Calculated properties

At the r2SCAN+rVV10 level, cubic CeAs in Fm-3m shows a distance between the nearest cerium and arsenic atoms of 3.03 Å.

At the r2SCAN+U level, double perovskite Ba2CoReO6 shows a distance between the nearest rhenium and oxygen atoms of 1.92 Å, a distance between the nearest cobalt and oxygen atoms of 2.13 Å and a distance between the nearest barium and oxygen atoms of 2.86 Å.

According to r2SCAN+U, dwornikite (NiSO4·H2O) has a distance between the nearest hydrogen and oxygen atoms of 0.99 Å, a distance between the nearest sulfur and oxygen atoms of 1.47 Å and a distance between the nearest nickel and oxygen atoms of 2.04 Å.

According to r²SCAN, monoclinic AuPO4 in C2/c has a distance between the nearest phosphorus and oxygen atoms of 1.54 Å and a distance between the nearest gold and oxygen atoms of 1.98 Å.

According to r2SCAN+rVV10, rhombohedral ZnIn4P4S in R3m has a distance between the nearest zinc and phosphorus atoms of 2.31 Å, a distance between the nearest zinc and sulfur atoms of 2.49 Å, a distance between the nearest indium and sulfur atoms of 2.51 Å and a distance between the nearest indium and phosphorus atoms of 2.52 Å.

According to r2SCAN+U, trigonal LaCoTeO6 in P312 has a distance between the nearest cobalt and oxygen atoms of 1.92 Å, a distance between the nearest tellurium and oxygen atoms of 1.93 Å and a distance between the nearest lanthanum and oxygen atoms of 2.44 Å.

According to r2SCAN+U, CsFeF4 in P4/nmm has a distance between the nearest iron and fluorine atoms of 1.88 Å and a distance between the nearest cesium and fluorine atoms of 3.03 Å.

According to r2SCAN+U, rhombohedral BaMnF6 in R-3m has a distance between the nearest manganese and fluorine atoms of 1.81 Å and a distance between the nearest barium and fluorine atoms of 2.79 Å.